According to rVV10, Eu₃Bi₂S₄F₄ (space group I4/mmm, #139) has a density of states N(E) averaged over approximately E_F ± 0.4 eV of 1.922 states/eV per atom, a spin polarization near the Fermi level of 92.21 % and a largest on-site spin moment of 6.647 μ_B. At the DFT (r2SCAN) level, the point defect Nb_Mo× in NbWMo₂Si₈ (space group I4/mmm, #139) (calculated in a cell of 24 atoms) shows a density of states N(E) averaged over approximately E_F ± 0.4 eV of 0.244 states/eV per atom. According to hybrid DFT (HSE06), the point defect Cr_Nb in 2H-niobium diselenide (1/8 substitution) (remark: doubtful: the cells may be in different spin or electronic states, so their differences needn't come from the stated change) has a density of states N(E) averaged over approximately E_F ± 0.4 eV of 0.150 states/eV per atom, a spin polarization near the Fermi level of -60.98 % and a M_tot per cell of 6.881 μ_B. According to BEEF-vdW, the point defect Au_Pd (site 2 of 3) in Hf₄RhPd₃ (space group Pm, #6) (1/12 substitution) has a density of states N(E) averaged over approximately E_F ± 0.4 eV of 0.807 states/eV per atom. At the DFT (r2SCAN) level, Ti substituting for V in Ba2V2O5 (space group P4/mmm) (1 in 8) shows a density of states N(E) averaged over approximately E_F ± 0.4 eV of 0.311 states/eV per atom, a spin polarization near the Fermi level of 82.68 % and a largest on-site spin moment of 1.806 μ_B. At the DFT-PBEsol level, Fe₂Si (diiron silicide) (space group P-3m1, #164) shows a density of states N(E) averaged over approximately E_F ± 0.4 eV of 0.673 states/eV per atom, a spin polarization near the Fermi level of 22.94 % and a largest on-site spin moment of 2.551 μ_B. At the AM05 level, a neutral H interstitial in BaGa3Al4 (space group P4/mmm) (32-atom cell) shows a density of states N(E) averaged over approximately E_F ± 0.4 eV of 0.249 states/eV per atom. At the r2SCAN+SOC level, F substituting for C in rock-salt TiC (space group Fm-3m) (1 in 27) shows a density of states N(E) averaged over approximately E_F ± 0.4 eV of 0.184 states/eV per atom. According to hybrid DFT (HSE06), the point defect V_Au× (next to 6 Au, 2 Ga and 6 Mg) in Mg₅Au₆Ga (space group C2/m, #12) (calculated in a cell of 24 atoms) (remark: doubtful) has a density of states N(E) averaged over approximately E_F ± 0.4 eV of 0.267 states/eV per atom. According to DFT (r2SCAN), the point defect Oᵢ× in MnPt₇ (space group I4/mmm, #139) (calculated in a cell of 32 atoms) has a density of states N(E) averaged over approximately E_F ± 0.4 eV of 0.935 states/eV per atom, a spin polarization near the Fermi level of -0.16 % and a largest on-site spin moment of 4.204 μ_B. At the optB86b-vdW level, the point defect Si_As in ScAsTe (space group P4/nmm, #129) (1/8 substitution) shows a density of states N(E) averaged over approximately E_F ± 0.4 eV of 0.331 states/eV per atom. At the DFT-PBEsol level, Ca substituting for Sc in AlB2-type ScB2 (space group P6/mmm) (1 in 8) shows a density of states N(E) averaged over approximately E_F ± 0.4 eV of 0.297 states/eV per atom.